crystal & symmetry & system & functional & remark & result \\
\hline
Si(100)-(2×1) with every dimer capped by one OH and one H, the OH groups aligned on one side of the row & - & F atom (in C4F5; bonded to C; F-C 1.36 Å) of reacted hexafluorobutadiene (split into C4F5 (on Si) and F (on Si)), surface coverage 0.85 nm⁻² & PBEsol ΔSCF on r2SCAN+rVV10 geometries & its lab check passed, but had no case like this; other products may be lower & F 1s core ionization energy (relative to the vacuum level of the surface with no adsorbate, calibrated using one experimental peak) 691.69 eV \\
6-cation-layer free-standing (0001) slab of hexagonal wurtzite AlN (P63mc) & - & (2×2) surface cell, OH⁻ on the positive face and H⁺ on the negative face, 4 of each added per 33 Å² & r2SCAN+rVV10 & not checked against measurements & average cation–NH bond length for 3-fold coordinated NH on the negative polar surface 1.89 angstrom; Bader charge averaged over NH species bonded to 3 cations at the surface with negative bound charge -1.74 e \\
fourth transition state in the aqueous cleavage of the Si-Si bond of SiF-Si across the dimer of a nine-atom cage cut from Si(100) and capped with H (a cluster model of silicon) by F⁻ & - & 3 further explicit waters, etchant at 1 mol/L, associative path; at this point: H transfer & B3LYP-D4/C-PCM & - & Si–Si(leaving group) distance 4.194 angstrom; unsigned wavenumber of the imaginary mode 993 cm⁻¹ \\
SiH3SiHSiH3 on Cp-covered NiSi(111) (mixed Ni/Si termination, initially 1.9 Cp ligands per nm²) & - & A = 1.54 nm² & rev-vdW-DF2 & this method missed its lab check on clean surfaces; the clean surface's cell may differ in width & coverage-induced change in adsorption energy from the clean surface (positive if weaker) -0.07 eV \\
bare β-Si3N4(0001) & - & reaction Hf(NMe2)3* → Hf(NMe2)2* + NMe2* (further dissociation; following Hf(NMe2)4 → Hf(NMe2)3* + NMe2*; the grafted Hf is bonded to one N of the surface), 1.50 nm² cell & r2SCAN+rVV10 & not checked against measurements; a lower path may exist; other bonds change too & activation barrier relative to the start of the reaction pathway 3.95 eV; activation energy of the reverse reaction 2.48 eV; Ea,overall (largest energy increase from any state to a later one) 3.95 eV \\
Bi2Pb2Te5 & P-3m1, no. 164 & r²SCAN geometry & LAK & without dispersion, so weakly bound layers or chains may lie too far apart; its Fermi surface is small, so slight doping could change this greatly; it has a gap, or nearly one, in some functional, so may be no metal & G/A (ballistic) across (0001) 0.0112 ×10¹⁵ S/m²; G/A (ballistic) across (10-10) 0.0214 ×10¹⁵ S/m²; G/A (ballistic) across (11-20) 0.0216 ×10¹⁵ S/m²; G/A (ballistic) across (10-11) 0.0210 ×10¹⁵ S/m² \\
gas-phase reaction Mo(CO)5 + SiH3OH → MoH(OSiH3)(CO)5 & - & second reactant: a molecular model of a lone silanol, in its smallest model; surface modeled: silica & r2SCAN-D4//ωB97X-D3(BJ) & not checked against measurements & ΔrH(298 K) 3.9 kJ/mol \\
the reaction TiCpCl3* + H* → TiCl3* + CpH* on Si-terminated TiSi(210) (axes b < c < a) & - & - & RPBE//rev-vdW-DF2 & the saddle is only one stage's, and another may be higher; a lower path, on which other bonds change too, may exist; a much lower path may exist; DFT didn't follow the whole path & ΔE‡ from the separately adsorbed reactants 1.54 eV \\
vicinal 4H-SiC(000-1) surface with bilayer steps and H termination & - & reaction SiHCl(g) + H* → SiH2Cl* (insertion in a surface bond) at a surface Si atom at a step's edge, surface supercell of 2.62 nm² & transition-state theory on ωB97M-V//r2SCAN+rVV10 & not checked against measurements & log10 of the number of barrier crossings per second per free site from the gas at 1 Torr, 1100 °C 2.2; log10 of the number of barrier crossings per second per free site from the gas at 1 Torr, 1350 °C 2.3; log10 of the number of barrier crossings per second per free site from the gas at 1 Torr, 1600 °C 2.3; log10 of the rate coefficient in s⁻¹ for crossing the barrier out of the adsorbed state at 1100 °C 10.2; log10 of the rate coefficient in s⁻¹ for crossing the barrier out of the adsorbed state at 1350 °C 10.5; log10 of the rate coefficient in s⁻¹ for crossing the barrier out of the adsorbed state at 1600 °C 10.7 \\
formation of SiH3SiH2* and HI* from Si2H6* and I* on Si-terminated MoSi2(10-11) (hexagonal phase) & - & - & harmonic transition-state theory on RPBE//rev-vdW-DF2 & the surface itself rearranges & log10 of the forward rate coefficient in s⁻¹ per surface site at 200 °C, for unit coverages of the reactants -4.7; log10 of the forward rate coefficient in s⁻¹ per surface site at 300 °C, for unit coverages of the reactants -1.8; log10 of the forward rate coefficient in s⁻¹ per surface site at 400 °C, for unit coverages of the reactants 0.2 \\
gas-phase electron-impact dissociative ionization e + PtOBr → PtBr⁺ + O + 2e & - & - & CCSD(T)//ωB97X-D3(BJ) & not checked against measurements; some of this molecule's thresholds have a large triples correction; a ground state's spin is unsure & thermodynamic threshold energy at 0 K 13.30 eV \\
the gas-phase dissociative ionization e⁻ + ZnMe2 → ZnMe + CH3⁺ + 2 e⁻ & - & - & B2GP-PLYP-D3(BJ)//ωB97X-D3(BJ) & not checked against measurements & thermodynamic threshold energy at 0 K 12.85 eV \\
gas-phase dissociation Mn(allyl)⁺ → Mn⁺ + allyl & - & - & ωB97M-V//ωB97X-D3(BJ) & not checked against measurements & D(0 K) 1.80 eV \\
clean (0001)-oriented α-Al2O3 surface & - & C atom (in C9H24HfN3; bonded to 3 H and C; 2.9 Å above the adsorbate-free surface's top heavy atom) of the adsorbed product of the step Hf(NEtMe)4 → Hf(NEtMe)3* + NEtMe*, surface coverage 0.73 nm⁻² & r2SCAN ΔSCF on r2SCAN+rVV10 geometries & not checked against measurements; the product may have lower forms & C 1s binding energy shift relative to C bonded to 3 H and one C in gas-phase Hf(NEtMe)4 -1.17 eV; initial-state part of the C 1s shift (relative to C bonded to 3 H and C in gaseous Hf(NEtMe)4) -0.30 eV; final-state (screening) part of the C 1s shift (relative to C bonded to 3 H and C in gaseous Hf(NEtMe)4) -0.87 eV \\
amorphous InGaZnO4 (cooled at 3 K/ps) & - & mean spectrum of 8 random O atoms, defect-free, quenched sample 1, 1 eV broadening, energy scale calibrated to ZnO's measured peak & LAK with a full core hole on r2SCAN geometries & such values missed their lab check; a learned potential made the glass & oxygen K-edge XAS onset (0.25 Mb cross-section threshold) 532.11 eV; intensity-weighted mean energy of the O K-edge absorption (528–548 eV) 538.46 eV; energy of the sole O K-edge XANES peak 534.3 eV \\
polar o-Hf0.5Zr0.5O2 with 3.12% of the cations replaced by Cd and 1.56% of the O sites left vacant as compensation & - & cell and ions relaxed to zero stress, single Zr16Hf15CdO63 SQS cell & r2SCAN+rVV10 & - & effective coordination number (ECN) of Cd 5.7; d_mean(Cd), bond length 2.275 angstrom; effective coordination number (ECN) of Hf 6.7; d_mean(Hf), bond length 2.129 angstrom; effective coordination number (ECN) of Zr 6.7; d_mean(Zr), bond length 2.143 angstrom \\
vapor-phase ligand metathesis of MoF6 with AlH3 giving MoHF5 and AlH2F & - & - & CCSD(T)//ωB97X-D3(BJ) & not checked against measurements; its basis overbinds saddles with such heavy atoms, so the barrier is probably too low & singlet TS enthalpy at 298 K with respect to the isolated reactants (step 2 of 2) -102.8 kJ/mol \\
zinc-blende InP & F-43m & Ru on In's site & r2SCAN+rVV10 with HSE06 band edges & such peaks were too low in GaN & photoluminescence peak energy for radiative recombination of a valence-band hole with the defect in charge state 0 0.71 eV \\
a free-standing (010) film of 8 cation layers cut from non-polar orthorhombic (Pbcn) Hf0.5Zr0.5O2 & - & indexed on a 4.9 × 5.7 × 5.2 Å cell, Hf and Zr in alternate planes, bare & one-shot HSE06 on r2SCAN+rVV10 orbitals and geometries & this method missed its lab check; the k-mesh can miss a band edge & ionisation potential from the bulk valence band maximum at the higher-vacuum-level face 8.85 eV; bulk-referenced ionization potential on the side with the lower vacuum level 8.37 eV \\
gas-phase dissociative electron attachment e⁻ + GeMeF2 → GeF2⁻ + CH3 & - & - & ωB97M-V//ωB97X-D3(BJ) & not checked against measurements & thermodynamic threshold energy at 0 K 0.24 eV \\
an isolated pair of neutral Tl atoms & - & lowest electronic state found, spin-unrestricted & scalar-relativistic Hartree-Fock & unlike r2SCAN's & Nα − Nβ at R = 0.6 Å 4 \\
gas-phase reaction AlCl(NMe2)2 → AlCl(NMe2) + NMe2 & - & - & a collision-limit estimate on ωB97M-V//PBE0-D3(BJ) & not checked against measurements & log10 k∞ (s⁻¹), upper bound, 200 °C -22.9; log10 k∞ (s⁻¹), upper bound, 300 °C -15.5; log10 k∞ (s⁻¹), upper bound, 400 °C -10.2 \\
cyclo[C(CH2CH3)CH2CH2CHCHCH] adsorbed on Ru(10-11) & - & - & optB88-vdW//rev-vdW-DF2 & the same calculation in rev-vdW-DF2 missed its lab check on binding energies & harmonic ΔG_ads at 200 °C, 10 Pa -1.33 eV; harmonic ΔG_ads at 300 °C, 10 Pa -1.03 eV; harmonic ΔG_ads at 400 °C, 10 Pa -0.73 eV \\
α-cristobalite SiO2(101) surface with 4.9 NH2/nm² & - & band of the N-C stretch of CH2 bonded to C and N (mixed with the N-C stretch of CH3 bonded to N; skeletal bend at Hf bonded to five N; 2 modes per cell) at the reacting site after the step N-H* + Hf(NEtMe)4 → N-Hf(NEtMe)3* + HNEtMe, simulation cell of 1.6 nm² & PBEsol & not checked against measurements; one of several forms of this termination; the product may have lower forms & IIR per cell (E ⊥ surface) 28 km/mol \\
Σ21 (4-21)[11-2] symmetric tilt grain boundary in rock-salt TiN & - & - & PBEsol + Landauer transport & the same calculation in r2SCAN missed its lab check on pure metals' clean boundaries & area-normalized resistance 1.63 fΩ m²; 1 − T̄ (T̄ = mean electron transmission probability) 67.0 %; Landauer conductance per unit cross-sectional area 0.4121 ×10¹⁵ S/m² \\
Hf0.25Zr0.75O2, polar orthorhombic phase (Pca21) & - & at zero stress, single quasirandom Zr24Hf8O64 supercell without domain walls, tensor axes: 1 long axis, 3 along P (P = 0 in fluorite) & r2SCAN+rVV10 & not checked against measurements & elastic stiffness C11 388 GPa; elastic stiffness C22 397 GPa; elastic stiffness C33 383 GPa; elastic stiffness C23 129 GPa; elastic stiffness C13 113 GPa; elastic stiffness C12 151 GPa \\
AlNi & Pm-3m, no. 221 & substrate-free layer, 1.21 nm thick, parallel to the (110) plane, 6 atomic planes, ordered array of 8.6 F adatoms per nm² on the upper surface, at 300 K, current flow in the [001] direction & PBEsol on rescaled r2SCAN geometries & not checked against measurements & G_ball/W 14.0 G₀/nm; conductance per unit cross-section in the ballistic limit 0.893 ×10¹⁵ S/m²; area-normalized ballistic conductance relative to bulk 0.897; ratio of electrical conductivity to that of the bulk for a common constant relaxation time 0.579; ballistic conductance normalized to the clean-film value in the same crystallographic direction 0.892 \\
interstitial-type H defect near the boundary of non-crystalline SiO2 on non-crystalline InGaZnO4 & - & on the a-SiO2 side, 5.7 Å from interface 1, bonds: 1 O at charge +1, 1 Si at charge -1, Fermi level at the valence band maximum of a-InGaZnO4, chemical potential from H2 molecules & HSE06 & one site in one model; its depth differs with its charge; not checked against measurements & E^f (q = +1) -2.46 eV \\
subsurface B migration toward the (110) surface of Mo & - & initial state: most stable subsurface site down to 2.15 Å, final state: most stable surface site, 1.8 B atoms nm⁻² & BEEF-vdW on rescaled rev-vdW-DF2 geometries & not checked against measurements & overall energy barrier without zero-point correction 0.48 eV \\
F-terminated wurtzite ZnO(10-10) with 11.9 F/nm² & - & ligand transfer F* + NbCl5 → Cl* + NbFCl4, which hands Cl to a top Zn atom (originally bonded to 4 F and 1 O), cell area 1.34 nm² & transition-state theory on r2SCAN+rVV10 & this method missed its lab check on barriers; a higher saddle may lie on the way; a ligand has nearly transferred in the adsorbed state; a lower path may exist; much of the barrier may be the way back from a partly reacted state; the products lie above the transition state; the surface is metastable, as it has a lower form & log10 of the unimolecular rate constant in s⁻¹ at 150 °C, adsorbed state to transition state 9.3; log10 of the unimolecular rate constant in s⁻¹ at 250 °C, adsorbed state to transition state 10.0; log10 of the unimolecular rate constant in s⁻¹ at 350 °C, adsorbed state to transition state 10.4 \\
ScAl3 & Pm-3m, no. 221 & substrate-free layer, 0.24 nm thick, parallel to the (111) plane, 1-atomic-layer slab, [1-21] transport direction, 300 K & PBEsol on rescaled r2SCAN geometries & not checked against measurements & G_ball/W 2.52 G₀/nm; conductance per unit cross-section in the ballistic limit 0.831 ×10¹⁵ S/m²; area-normalized ballistic conductance relative to bulk 1.47; ratio of electrical conductivity to that of the bulk for a common constant relaxation time 0.902 \\
gas-phase reaction [TaBr5]2 → 2 TaBr5 & - & - & ωB97M(2)//PBE0-D3(BJ) & not checked against measurements & ΔH_diss(298 K) 74.5 kJ/mol \\